DFT results

When an O atom (in C3H6O2; bonded to H and C) of reacted EtCOOH (turned into C4H9O2 (with CH3 from the slab, on Si)) on low-cristobalite SiO2 (101) facet carrying trimethylsilyloxy groups at 2.4/nm² and OH at 2.4/nm² (adsorbed at a surface density of 0.61 × 10¹⁴ per cm²) is calculated with PBEsol ΔSCF on r2SCAN+rVV10 geometries (remark: its lab check passed, but had no case like this; one of several forms of this termination; other products may be lower), the O 1s core-electron binding energy (CEBE) from the adsorbate-free substrate's vacuum level on a scale anchored to one measured line is 537.62 eV and the O 1s BE shift from the substrate signal is 0.39 eV.
We ran HISS on N on O's site in amorphous InGaZnO4 (at an O site originally bonded to Ga at 1.82 Å, In at 2.10 Å, In at 2.11 Å) (remark: a learned potential made the glass; not checked against measurements, and a related check on crystals missed; a single hole may be bound too weakly; one site in one model) and found that its defect correlation energy U_eff is 1.40 eV.